First-principles data

A Si atom (in C6H19N2Si, which has no bond to the surface; bonded to 2 N and 2 C) of reacted SiMe2(NMe2)2 (turned into C6H19N2Si (with H from the slab, with no bond to the surface)) on TiN(111) covered by 2/3 ML O + 1/3 ML OH, both on the N sites that continue the bulk lattice (surface coverage 1.08 nm⁻²) was studied in PBEsol ΔSCF on r2SCAN+rVV10 geometries (remark: its lab check passed, but had no case like this; an idealized termination; other products may be lower; the hole is probably overscreened in this small cell; a charge-transfer final state, so the main line may lie higher), where its Si 2p3/2 BE (vs. E$_{F}$, one-point calibration to experiment) equals 103.14 eV.
The reaction C2H3O2* + H2 → AcOH + H* at a full inhibitor layer of acetic acid (bound by AcOH + OH* → C2H3O2* + H2O; 6.7 per nm²) on a-HfO$_{2}$ with a surface OH coverage of 6.7 per nm² (A = 1.19 nm², P = 10 Pa) was studied in transition-state theory on rev-vdW-DF2//r2SCAN+rVV10 (remark: r2SCAN+rVV10 missed its lab check on layers' densities and losses; an approximate top, which may be no true saddle; an unconfirmed saddle; one patch of a glass that a learned potential made; with estimated vibrations), where its Arrhenius E$_{a}$ of the reaction from the adsorbed state at 250 °C equals 2.04 eV, its log k (base 10, k in s⁻¹) for the surface reaction from the adsorbed state at 250 °C equals -8.1, its log10 of the rate constant of the reverse reaction in s⁻¹ at 250 °C equals 11.5 and its log10 of the reaction probability per impingement at T = 250 °C equals -20.6.
a neutral Zn atom interacting with a neutral Sb atom in vacuum (spin-polarized (unrestricted), lowest state found) was studied in scalar-relativistic ωB97M-V (remark: unlike r2SCAN's), where its number of spin-up minus spin-down electrons with the atoms 0.35 Å apart equals 3.
a missing O atom near the interface of SiO$_{2}$ with 4H-SiC(11$\bar{2}$0) (z = 4.0 Å into a-SiO$_{2}$ (z = 0 at interface 2), bonding neighbors: 2 Si) was studied in HSE06 (remark: one site in one model), where its net spin moment, q = +1 equals 1 μB, its closest Si–Si distance across the vacancy at charge +1 equals 4.11 Å and its largest atomic Hirshfeld spin population, on Si, charge state +1 equals 0.67 μB.
The etch step (*Si)SiCl3 + Cl2(g) → *SiCl + SiCl4(g) (Cl2 breaking the last Si-Si back bond) on H-terminated Si(111) with one H per top-layer Si atom (1.15 nm² slab cell) was studied in transition-state theory on rev-vdW-DF2//r2SCAN+rVV10 (remark: r2SCAN+rVV10 missed its lab check on barriers; a lower path may exist), where its log10 of the rate per empty site in s⁻¹ for gas-phase reactant at 1 Torr crossing the barrier at 25 °C equals -10.8, its log10 of the rate per empty site in s⁻¹ for gas-phase reactant at 1 Torr crossing the barrier at 250 °C equals -5.2, its log10 of the rate per empty site in s⁻¹ for gas-phase reactant at 1 Torr crossing the barrier at 600 °C equals -2.0, its log10 of the rate coefficient in s⁻¹ for crossing the activation barrier from the adsorbed state, 25 °C equals -5.0, its log10 of the rate coefficient in s⁻¹ for crossing the activation barrier from the adsorbed state, 250 °C equals 2.3 and its log10 of the rate coefficient in s⁻¹ for crossing the activation barrier from the adsorbed state, 600 °C equals 6.2.
Within r2SCAN+rVV10//rev-vdW-DF2, cyclo[CH(Si)CHCHCHCH] adsorbed on Si-terminated TiSi(210) (axes b < c < a) (remark: the same calculation in rev-vdW-DF2 missed its lab check) is found to have a formation energy referenced to gas-phase SiH$_{4}$, CH$_{4}$ and H$_{2}$ of 6.13 eV.
An O atom (bonded to 3 In; 2.91 Å from the defect) at interstitial H (charge -1; as H on metal; nearest metals Zn at 1.8 Å, In at 1.9 Å, Zn at 3.0 Å, Zn at 3.1 Å and In at 3.2 Å) in In-Ga-Zn oxide (amorphous, 4:2:3 metal atomic ratio) was studied in HSE06 on r2SCAN geometries (remark: such values missed their lab check; a learned potential made the glass; usually not the lowest form at this charge), where its ¹⁷O quadrupole coupling C_Q (eQV_zz/h) equals 4.02 MHz.
[BF$_{3}$(OH)]⁻(aq) (T-4 geometry, singlet spin state) was studied in ωB97M-V/SMD//B3LYP-D4 with 12 explicit outer waters, where its summed IAO partial charge of the outer waters equals -0.19 e.
Interstitial Ir ($\mathrm{Ir_{i}}$) in α-Al$_{2}$O$_{3}$ in R$\bar{3}$c, #167 (overall spin moment 0 μB when the defect charge is +3, 1 μB when it is +2, metastable arrangement when it is +2) was studied in HISS (remark: the same atoms are lower as another defect; such values missed their lab check), where its emission linewidth at 0 K for electron capture by the +3 charge state equals 0.85 eV and its emission FWHM at 0 K for hole capture in charge state +2 equals 0.83 eV.
the 16-formula-unit anatase TiO$_{2}$ cell containing 1 Y_Ti and 1 F_O (lowest arrangement found, stress-free, space group Pm, the ideal anatase cell's axes a ≤ b, single domain at 0 K and fixed strain) was studied in GGA-PBEsol (remark: the same calculation in r2SCAN+rVV10 missed its lab check; the cell is polar, so this may be a frozen ferroelectric's response), where its Tr(ε$_{static}$)/3 equals 50.8, its static κ along the a axis equals 55.0, its static dielectric constant along b equals 69.6 and its static dielectric constant along c equals 27.9.
Within optB88-vdW//r2SCAN+rVV10, the reaction N-H* + HfCl4 → N-HfCl3* + HCl at a full inhibitor layer of 1,2-ethanedithiol (bound by ethanedithiol + NH2* → C2H5S2* + NH3; 3.4 per nm²) on amorphous Si3N4 with 4.3 NH2 and 4.3 NH per nm² (1.16 nm² cell) (remark: not checked against measurements; from a constrained structure, not a true saddle; its edge-sharing tetrahedra may be unusually reactive; one patch of a glass that a learned potential made; the reference layer relaxed to a lower form; the slab has a lower form) is found to have a TS energy relative to separated reactants of 0.71 eV, an activation energy from the adsorbed state of 1.97 eV and a ΔE‡ shift of the TS level by the inhibitor (inhibited − uninhibited, best site on each) of 1.93 eV.
F at the O position (FO) in bixbyite Y$_{2}$O$_{3}$ (charge +1, atom: Y with 5 O at 2.19 to 2.31 Å and 1 F at 2.39 Å, 2.4 Å from the defect) was studied in PBEsol ΔSCF on r2SCAN geometries (remark: such values missed their lab check, which had only other elements), where its ΔE$_{B}$(Y 3d) relative to the same site in the perfect lattice equals 0.55 eV and its Y 3d core-level binding energy shift relative to the average over Y sites in the perfect crystal equals 0.53 eV.
Within r2SCAN-D4//ωB97X-D3(BJ), gaseous As(iPr)Cl2 (name: dichloro(isopropyl)arsine) (remark: not checked against measurements) is found to have an adiabatic ionization potential of 8.80 eV, an adiabatic electron affinity of 1.51 eV and an anion VDE of 3.26 eV.
Within LAK on r2SCAN geometries, a Ga atom (bonded to 4 O; 3.51 Å from the defect) at an O vacancy (charge +2; the missing O was bonded to 1 Ga and 2 Zn; nearest metals Zn at 2.6 Å, Zn at 2.8 Å, Zn at 2.9 Å, Ga at 2.9 Å and Ga at 3.5 Å) in am-InGaZnO$_{4}$ (remark: such values missed their lab check; a learned potential made the glass; the sign means little, as η is near 1) is found to have a ⁷¹Ga quadrupole coupling C_Q (eQV_zz/h) of -22.2 MHz.
Within RPBE//r2SCAN+rVV10, the reaction Mg(acnac)* + Cl* → Mg vacancy + MgCl(acnac)(g) (acnac = 4-iminopent-2-en-2-olate) at a top Mg atom (originally bonded to 5 Cl) on MgCl$_{2}$(10$\bar{1}$4) (1.56 nm² slab cell) (remark: not checked against measurements) is found to have a desorption energy of the etching product of 1.12 eV.
Within PBEsol in Quantum ESPRESSO on r2SCAN+rVV10 geometries, a β-Ga$_{2}$O$_{3}$(100) slab in vacuum (6 cation layers, bulk space group C2/m) (indices based on a 12.2 × 3.0 × 5.8 Å unit cell, bare surfaces) (remark: not checked against measurements) is found to have a surface energy σ (mean of both faces) of 0.60 J m⁻².
Within RPBE//rev-vdW-DF2, O$_{2}$ dissociation (O$_{2}$* → 2 O*) on Rh(111) with 1.3 preadsorbed Cp ligands per nm² (slab cell with a surface area of 1.57 nm²) (remark: the clean surface's value is doubtful; the clean surface's cell may differ in width) is found to have a ΔE$_{TS}$ relative to the clean surface (gas-phase reference for both) of -0.06 eV.
an unsupported MgO(100) film (NaCl structure, Fm-3m, 8 cation layers) (uncovered surfaces) was studied in r2SCAN+rVV10 (remark: not checked against measurements), where its mean cation–O bond length for 5-coordinate O at the surface equals 2.10 Å and its average Bader charge of surface O_5c equals -1.68 e.
A surface Ru atom (bonded to 9 Ru, and to F of the adsorbate; 1.2 Å below the adsorbate-free surface's top heavy atom) beside intact adsorbed TaF5 on Ru(0001), with a quarter layer of O in hcp hollows (2×2) (coverage 0.99 per nm²) was studied in RPBE ΔSCF on r2SCAN+rVV10 geometries (remark: its lab check passed, but had no case like this), where its Ru 3d5/2 BE (vs. E$_{F}$, one-point calibration to experiment) equals 279.71 eV and its Ru 3d5/2 core-level shift with respect to the substrate line equals -0.29 eV.
An ordered monolayer of the carboxylic acid C11H5F17O2 (R-COOH → RCOO* + H*, R = 1H,1H,2H,2H-perfluorodecyl, H* on a surface anion) on clean monoclinic ZrO$_{2}$($\bar{1}$11) was studied in rev-vdW-DF2 (remark: this kind of calculation missed its lab check), where its packing density with the lower energy per molecule (2.25 vs. 3.38) equals 2.25 molecules/nm².
Mn on Ga's site next to interstitial H in wurtzite GaN in P63mc (charge 0, C3v symmetry, local vibrational mode: the 2nd highest of 3, a bend or wag of H across its bond to N, 2-fold degenerate) was studied in PBEsol at r2SCAN's lattice (remark: may lie within the host's longitudinal optical band), where its wave number within the harmonic approximation equals 755 cm-1.
the formation of [NbF$_{5}$(H$_{2}$O)$_{2}$] from [NbF$_{4}$(OH)(H$_{2}$O)] and HF in aqueous solution was studied in ωB97M-V/SMD//B3LYP-D4 with 12 explicit outer waters plus a DLPNO-CCSD(T) correction found without them (remark: not checked against measurements, and ωB97M-V/SMD's mean absolute error on binding constants is 1.8 log units; a species often fell apart among outer waters), where its decimal logarithm of the equilibrium constant K at 25 °C equals -0.2.
Within PBEsol ΔSCF on r2SCAN+rVV10 geometries, a Cl atom (in Cl2MoO2; bonded to Mo, and to Ru of the surface) of reacted MoO2Cl2 (split into Cl2MoO (on Al and Ru) and O (on Al and Ru)) on bare RuAl(110) (coverage 1.00 per nm²) (remark: its lab check passed, but had no case like this; other products may be lower) is found to have a Cl 2p3/2 BE (vs. E$_{F}$, one-point calibration to experiment) of 198.88 eV.
An inhibitor layer of (dimethylamino)dimethyl(3,3,3-trifluoropropyl)silane (bound by SiMe2(C2H4CF3)(NMe2) + H* → SiC5H10F3* + C2H7N) on a-SiO$_{2}$ with a surface OH coverage of 4.1 per nm² (supercell area 1.45 nm², surface density 0.7 molecules per nm²) was studied in r2SCAN+rVV10 (remark: one patch of a glass that a learned potential made; the slab has a lower form), where its mean Si-O bond length to the surface equals 1.65 Å, its average Bader partial charge of the largest surface-bound fragment of a molecule equals 0.87 e and its supercell dipole moment change from the uninhibited surface, positive when the positive end points to the vacuum equals 0.06 e Å.